Calculated properties

With r2SCAN, we obtain for TaNb2W [P4/mmm] an electronic density of states at the Fermi level N(EF) of 1.07 per eV per atom. With r2SCAN+rVV10, we obtain for barium cerium thorium phosphide (Ba₃CeTh₂P₆) [C2/m] a theoretical direct band gap with SOC of 0.69 eV. With r2SCAN, we obtain for V6WCr2 [P-1] an unsigned on-site spin magnetic moment (Cr, w/ SOC) of 1.65 Bohr magnetons. With r2SCAN+rVV10, we obtain for Na2Ag2TiS4 [I-42m] a silver 4d occupation number per atom of 9.8, a mean energy of the filled silver 4d states measured from the valence band edge of -3.59 eV, a titanium 3d occupation number per atom of 2.8, a mean energy of the filled titanium 3d states measured from the valence band edge of -2.83 eV, a sulfur 3p occupation number per atom of 4.9 and a mean energy of the filled sulfur 3p states measured from the valence band edge of -2.78 eV. Calculations on SrMg₃Al₈ intermetallic [P3m1] with r2SCAN (remark: metallic, and in good metals electrons carry most of the heat) yield a Pugh's ductility index (B/G) of 2.10, a longitudinal elastic wave velocity (vl) of 6.15 km/s, a transverse elastic wave velocity vt of 3.32 km/s, an average elastic wave velocity vm of 3.71 km/s, a T_Debye of 408 K and a κph,min of 0.97 W/(m·K). With r2SCAN, we obtain for cobalt iridium copper silicide (CoIrCuSi) [F4̄3m] a rigidity modulus of 77.1 GPa, a tensile modulus of 208 GPa, a Poisson's ratio (μ) of 0.35, a calculated density of 11.9 g/cm³, a K of 228 GPa and a universal elastic anisotropy index of 0.71. With r2SCAN, we obtain for Nb3Mo2Au [P4/mmm] a niobium 4d occupation number per atom of 4.2, an occupied Nb 4d band centre relative to EF of -2.26 eV, a molybdenum 4d occupation number per atom of 5.3, an occupied Mo 4d band centre relative to EF of -2.17 eV, a gold 5d occupation number per atom of 9.5 and an occupied Au 5d band centre relative to EF of -5.42 eV. With r2SCAN, we obtain for V₂Cu₃Ga₈ intermetallic [I4̄3d] (remark: metallic, and in good metals electrons carry most of the heat) a Pugh's ductility index (B/G) of 1.68, a longitudinal elastic wave velocity (vl) of 5.30 km/s, a transverse elastic wave velocity vt of 3.05 km/s, an average elastic wave velocity vm of 3.39 km/s, a T_Debye of 406 K and a κph,min of 1.0 W/(m·K). With r2SCAN, we obtain for HfRhPtIn [I-4m2] an elastic stiffness constant C11 of 237 GPa, an elastic stiffness constant C12 of 162 GPa, an elastic stiffness constant C13 of 159 GPa, an elastic stiffness constant C33 of 287 GPa, an elastic stiffness constant C44 of 84.3 GPa and an elastic stiffness constant C66 of 123 GPa. With r2SCAN, we obtain for Hf2ON2 [P21/m] an electron effective mass at 4° from the a axis of 0.31 m0, a conduction-band effective mass along b of 0.64 m0 and a me* at 4° from the ab-plane normal of 2.3 m0. With r2SCAN+rVV10, we obtain for CaLaRh intermetallic [P3m1] a ⟨V_Bader⟩(Ca) of 20.6 Å3, a ⟨V_Bader⟩(La) of 37.5 Å3 and a ⟨V_Bader⟩(Rh) of 37.2 Å3. With r2SCAN+U, we obtain for RbU(PO₄)₂ [P3̄m1] an energy above the convex hull of 11 meV/atom and a calculated density of 3.99 g/cm³. Calculations on KAlGeO4 [P63] with r2SCAN yield an average electron effective mass of 0.48 m0. Calculations on C13H17Cl2NO [P21] with HSE06 yield a theoretical E_gap of 5.1 eV. With r2SCAN+U, we obtain for Mn₃Cr₂V(PO₄)₆ [P1] an effective mass of holes at an angle of 11° to [101̄] of 14 m0 and an effective mass of holes at an angle of 9° to [11̄1] of 42 m0. With r2SCAN+U shifted to the HSE06 gap, we obtain for nickel tantalum oxide (Ni₄Ta₂O₉) [P3̄c1] a direct absorption onset at α = 1 μm⁻¹ of 4.76 eV, a theoretical blueshift of the absorption onset from the bandgap of 0.10 eV, a direct absorption onset at α = 10 μm⁻¹ of 4.97 eV, a direct optical absorption coefficient α at λ = 589 nm of 0.00 per μm and a theoretical maximum power conversion efficiency of a 0.5 μm thick solar cell from direct absorption of 0.0 %. With r2SCAN+U+rVV10, we obtain for FeSb₂F₈ [P1̄] an elastic stiffness constant C11 of 48.4 GPa, an elastic stiffness constant C12 of 25.5 GPa, an elastic stiffness constant C13 of 20.8 GPa, an elastic stiffness constant C22 of 59.2 GPa, an elastic stiffness constant C23 of 43.2 GPa and an elastic stiffness constant C33 of 96.1 GPa. With r2SCAN+rVV10 shifted to the HSE06 gap, we obtain for C₉H₁₁ClN₄ [P1̄] an index of refraction at 24° to the b-axis for a wavelength of 589 nm of 1.53, a n (λ = 589 nm, E at 20° to a) of 1.76 and a refractive index (589 nm, 35° from c) of 2.14. With r2SCAN, we obtain for UIrGa [P-62m] a density of states at the Fermi level with spin-orbit coupling of 0.52 per eV per atom. Calculations on tin fluoride (SnF₃) [C2/c] with r2SCAN yield a rigidity modulus of 14.8 GPa, a tensile modulus of 32.9 GPa, a Poisson's ratio (μ) of 0.11, a calculated density of 4.64 g/cm³, a K of 13.1 GPa and a universal elastic anisotropy index of 5.5. With r2SCAN+U, we obtain for Co₂P₂O₇ [P1̄] a cobalt 3d occupation number per atom of 7.2, a mean energy of the filled cobalt 3d states measured from the valence band edge of -2.33 eV, a phosphorus 3p occupation number per atom of 1.1, a mean energy of the filled phosphorus 3p states measured from the valence band edge of -6.27 eV, an oxygen 2p occupation number per atom of 5.1 and a mean energy of the filled oxygen 2p states measured from the valence band edge of -3.74 eV. Calculations on lithium lead chloride (Li₂PbCl₄) [I4̄2d] with r2SCAN shifted to the HSE06 gap + SOC yield a no(589 nm) of 1.98 and a refractive index for 589 nm light polarised parallel to the c-axis of 1.91. With r2SCAN, we obtain for Ac(HF)(BF₄)₂F [P2₁/m] a Pugh's ductility index (B/G) of 2.26, a longitudinal elastic wave velocity (vl) of 3.59 km/s, a transverse elastic wave velocity vt of 1.90 km/s, an average elastic wave velocity vm of 2.12 km/s, a T_Debye of 265 K and a κph,min of 0.72 W/(m·K). With r2SCAN shifted to the HSE06 gap, we obtain for CeNpO₂Te [I4mm] a theoretical blueshift of the absorption onset from the bandgap of 0.11 eV, a direct absorption onset at α = 10 μm⁻¹ of 2.99 eV, a direct optical absorption coefficient α at λ = 589 nm of 0.00 per μm and a theoretical maximum power conversion efficiency of a 0.5 μm thick solar cell from direct absorption of 12.9 %.